First-principles data

crystal & symmetry & case & functional & remark & result \\
\hline
B2 MgTl & - & geometry optimized at the r²SCAN level & PBEsol + Boltzmann transport with a constant mean free path & the same calculation in r2SCAN missed its lab check & ordinary weak-field Hall coefficient at 295 K (negative if electron-like) -0.724 ×10⁻¹⁰ m³/C \\
L12 VIr3 & - & geometry optimized at the r²SCAN level & PBEsol + Boltzmann transport with a constant mean free path & the same calculation in r2SCAN missed its lab check & ordinary weak-field Hall coefficient at 295 K (negative if electron-like) 0.526 ×10⁻¹⁰ m³/C \\
cubic LaIn3 & Pm-3m, #221 & geometry optimized at the r²SCAN level & PBEsol + Boltzmann transport with a constant mean free path & the same calculation in r2SCAN missed its lab check; the mean Hall coefficient's sign depends on the scattering that is assumed & ordinary weak-field Hall coefficient at 295 K (negative if electron-like) 0.841 ×10⁻¹⁰ m³/C \\
ScCd3 & P63/mmc & r2SCAN structure & LAK + Boltzmann transport with a constant relaxation time & the same calculation in r2SCAN missed its lab check on Hall coefficients for a constant mean free path; the mean Hall coefficient's sign depends on the scattering that is assumed & ordinary weak-field Hall coefficient at 295 K (negative if electron-like) (field along a) -0.717 ×10⁻¹⁰ m³/C; ordinary weak-field Hall coefficient at 295 K (negative if electron-like) (field along c) 0.534 ×10⁻¹⁰ m³/C; ordinary weak-field Hall coefficient at 295 K (negative if electron-like) (averaged over directions) -0.300 ×10⁻¹⁰ m³/C \\
tetragonal RhHg2 & P4/mmm, #123 & - & r2SCAN + Boltzmann transport with electron-phonon scattering & this method missed its lab check on Hall coefficients for a constant mean free path & ordinary weak-field Hall coefficient at 295 K (negative if electron-like) (field along a) -0.372 ×10⁻¹⁰ m³/C; ordinary weak-field Hall coefficient at 295 K (negative if electron-like) (field along c) -0.363 ×10⁻¹⁰ m³/C; ordinary weak-field Hall coefficient at 295 K (negative if electron-like) (averaged over directions) -0.369 ×10⁻¹⁰ m³/C; phonon-limited Hall mobility at 295 K (from the means over directions) 7.5 cm²/(V s) \\
orthorhombic TaRuB & Pmma, #51 & relaxed using the r2SCAN functional, b the shortest axis and a the longest & LAK + Boltzmann transport with a constant mean free path & the same calculation in r2SCAN missed its lab check; a component's sign depends on the scattering that is assumed; so anisotropic that a polycrystal's value can lie far from the mean & ordinary weak-field Hall coefficient at 295 K (negative if electron-like) (field along a) -1.57 ×10⁻¹⁰ m³/C; ordinary weak-field Hall coefficient at 295 K (negative if electron-like) (field along b) -5.46 ×10⁻¹⁰ m³/C; ordinary weak-field Hall coefficient at 295 K (negative if electron-like) (field along c) -2.93 ×10⁻¹⁰ m³/C; ordinary weak-field Hall coefficient at 295 K (negative if electron-like) (averaged over directions) -3.32 ×10⁻¹⁰ m³/C \\
rhombohedral Ni2AuSn4 & R-3m, #166 & geometry optimized at the r²SCAN level & HSE06 + Boltzmann transport with a constant relaxation time & the same calculation in r2SCAN missed its lab check on Hall coefficients for a constant mean free path; the mean Hall coefficient's sign depends on the scattering that is assumed; so anisotropic that a polycrystal's value can lie far from the mean & ordinary weak-field Hall coefficient at 295 K (negative if electron-like) (field along a) 0.930 ×10⁻¹⁰ m³/C; ordinary weak-field Hall coefficient at 295 K (negative if electron-like) (field along c) 1.01 ×10⁻¹⁰ m³/C; ordinary weak-field Hall coefficient at 295 K (negative if electron-like) (averaged over directions) 0.958 ×10⁻¹⁰ m³/C \\
hexagonal Zr2NiP2 & P63/mmc, #194 & geometry optimized at the r²SCAN level & HSE06 + Boltzmann transport with a constant relaxation time & the same calculation in r2SCAN missed its lab check on Hall coefficients for a constant mean free path & ordinary weak-field Hall coefficient at 295 K (negative if electron-like) (field along a) -25.7 ×10⁻¹⁰ m³/C; ordinary weak-field Hall coefficient at 295 K (negative if electron-like) (field along c) -24.4 ×10⁻¹⁰ m³/C; ordinary weak-field Hall coefficient at 295 K (negative if electron-like) (averaged over directions) -25.3 ×10⁻¹⁰ m³/C \\